{"compound": "niobium carbide (NbC)", "space_group": "#225", "system": "(2 1 1) face, 15.6 Å slab, relaxed in the 1×1 cell, a cut that shares one atomic plane's atoms between the two sides, with C outermost on one side and Nb on the other, on the side cut with C outermost, for the Nb atom 1.68 Å below the outermost atom", "method": "r²SCAN", "remark": "may depend on the slab's thickness; r2SCAN probably overstates the clean faces' magnetism", "outward displacement from the bulk site [Å]": -0.21, "lateral displacement from the bulk site [Å]": 0.01, "Bader charge [e]": 1.70, "shortest Nb-C distance [Å]": 2.085}
{"compound": "molybdenum (Mo)", "space_group": "#229", "system": "step kink (step edge ∥ [001]) on the (110) surface, unreconstructed, from the vicinal (10 5 -1) surface with kinks 7.8 Å apart and terraces 6.6 Å wide, for the Mo atom with 7 neighbours within 3.25 Å", "method": "PBEsol", "outward displacement from the bulk site (normal to the vicinal surface) [Å]": -0.24, "mean change in its bond lengths from the bulk [%]": -4.0, "centre of its occupied d states (relative to the Fermi level) [eV]": -2.13}
{"compound": "nickel monoaluminide (NiAl)", "space_group": "#221", "system": "[1-10] step on the (110) surface, unreconstructed, one layer high, from the vicinal (2 2 -1) surface with terraces 5.7 Å wide, lowest-energy edge termination in PBEsol at midway chemical potentials, whose least coordinated atom is Al with 7 neighbours, with 0.5 more Al atoms per period than the crystal and its terraces would have, for the Al atom with 10 neighbours within 2.98 Å", "method": "PBEsol", "outward displacement from the bulk site (normal to the vicinal surface) [Å]": 0.12, "mean change in its bond lengths from the bulk [%]": 1.0}
{"compound": "molybdenum disilicide (MoSi2)", "system": "[1-10] step on the (110) surface, C11b structure, unreconstructed, one layer high, from the vicinal (1 1 -1) surface with terraces 7.8 Å wide, second lowest-energy edge termination in PBEsol at midway chemical potentials, whose least coordinated atom is Si with 5 neighbours, stoichiometric, for the Si atom with 5 neighbours within 3.13 Å", "method": "PBEsol", "outward displacement from the bulk site (normal to the vicinal surface) [Å]": 0.04, "mean change in its bond lengths from the bulk [%]": -1.2}
{"compound": "ruthenium aluminide (RuAl)", "space_group": "#221", "system": "[1-10] step on the (110) surface, unreconstructed, one layer high, from the vicinal (3 3 -1) surface with terraces 8.9 Å wide, second lowest-energy edge termination in PBEsol at midway chemical potentials, whose least coordinated atom is Ru with 7 neighbours, with 0.5 fewer Al atoms per period than the crystal and its terraces would have, for the Ru atom with 13 neighbours within 3.09 Å", "method": "PBEsol", "outward displacement from the bulk site (normal to the vicinal surface) [Å]": 0.29, "mean change in its bond lengths from the bulk [%]": 1.4, "centre of its occupied d states (relative to the Fermi level) [eV]": -2.41}
{"compound": "Cu", "space_group": "Fm-3m", "system": "(110) surface, 16.4 Å slab, relaxed in the 1×1 cell, cut between atomic planes 1.26 Å apart, for the outermost Cu atom", "method": "r²SCAN", "outward displacement from the bulk site [Å]": -0.10, "lateral displacement from the bulk site [Å]": 0.00, "Bader charge [e]": 0.00, "shortest Cu-Cu distance [Å]": 2.446}
{"compound": "scandium trialuminide (Al3Sc)", "system": "close-packed B-type step (triangular microfacet) on the (111) surface, L12 structure, unreconstructed, one layer high, from the vicinal (221) surface with terraces 8.3 Å wide, lowest-energy edge termination in PBEsol at midway chemical potentials, whose least coordinated atom is Sc with 7 neighbours, with 0.33 more Sc atoms per period than the crystal and its terraces would have, for the Sc atom with 9 neighbours within 3.46 Å", "method": "PBEsol", "outward displacement from the bulk site (normal to the vicinal surface) [Å]": 0.01, "mean change in its bond lengths from the bulk [%]": -0.2, "centre of its occupied d states (relative to the Fermi level) [eV]": -1.45}
{"compound": "titanium nitride (TiN)", "space_group": "#225", "system": "(1 1 0) face, 16.5 Å slab, relaxed in the 1×1 cell, cut between atomic planes 1.50 Å apart, with Ti and N outermost on both sides, for the outermost N atom", "method": "r²SCAN", "remark": "r2SCAN probably overstates the clean faces' magnetism", "outward displacement from the bulk site [Å]": -0.04, "lateral displacement from the bulk site [Å]": 0.00, "Bader charge [e]": -1.65, "shortest N-Ti distance [Å]": 2.015}